| formula | space group | system | theory | result |
|---|---|---|---|---|
| Na2CdOTe | P4/mmm, no. 123 | - | PBEsol | lowest q = 0 optical phonon frequency ν_opt (minus sign if imaginary) 14.18 cm-1; reflectance R at λ = 589 nm 26.77 %; n at 589 nm 2.964; extinction coefficient κ (λ = 589 nm) 0.689; n at 193 nm 1.537; extinction coefficient κ (λ = 193 nm) 1.469 |
| CsRbH2S2 | Pm | +1.5% biaxial strain in the (100) plane, other dimensions held | PET-OMat-S (machine-learned potential) | lowest q = 0 optical phonon frequency ν_opt (minus sign if imaginary) 36.00 cm-1 |
| Mg3CdSTe3 | R3m, no. 160 | on the lattice of Mg3ZnSTe3 | PBEsol | lowest q = 0 optical phonon frequency ν_opt (minus sign if imaginary) 36.34 cm-1; average high-frequency dielectric constant 6.032; zero-frequency electronic refractive index (directional average) 2.456; refractive index difference ne − no -0.062 |
| RuCuNiAl3 | P3m1, no. 156 | - | PET-OMat-S (machine-learned potential) | lowest q = 0 optical phonon frequency ν_opt (minus sign if imaginary) 124.3 cm-1 |
| MgCd3S2Se2 | R3m, no. 160 | -1% biaxial strain in the (0001) plane | HSE06 | lowest q = 0 optical phonon frequency ν_opt (minus sign if imaginary) 52.14 cm-1 |
| NbW2S4Te2 | Cm | at 1.5 GPa | r2SCAN+D3(BJ) | lowest q = 0 optical phonon frequency ν_opt (minus sign if imaginary) 81.49 cm-1 |
| MnRh2Ga | Fm-3m, no. 225 | -0.75% uniaxial strain along [001] | PBEsol | lowest q = 0 optical phonon frequency ν_opt (minus sign if imaginary) 188.9 cm-1 |
| K2HgPbO4 | P2/m, no. 10 | - | r²SCAN | lowest q = 0 optical phonon frequency ν_opt (minus sign if imaginary) 52.48 cm-1 |
| CsH2I | Pmmn, no. 59 | - | r2SCAN+D3(BJ) | lowest q = 0 optical phonon frequency ν_opt (minus sign if imaginary) -187.2 cm-1; average high-frequency dielectric constant 2.708; zero-frequency electronic refractive index (directional average) 1.645 |
| La2Rh | P-3m1 | - | r²SCAN | lowest q = 0 optical phonon frequency ν_opt (minus sign if imaginary) 64.55 cm-1; ρph(300 K) in the ab plane 68.47 μΩ-cm; c-axis resistivity due to electron-phonon scattering at 300 K 73.64 μΩ-cm; electron-phonon coupling strength λ 1.019; conduction-electron mean free path at 300 K 2.728 nm |
| AlW3 | P4/mmm, no. 123 | - | PET-MAD-S 1.6 (machine-learned potential) | lowest q = 0 optical phonon frequency ν_opt (minus sign if imaginary) 86.54 cm-1 |
| V2Pb | I4/mmm, no. 139 | on the lattice of Ta2Pb | HSE06 | lowest q = 0 optical phonon frequency ν_opt (minus sign if imaginary) -65.65 cm-1 |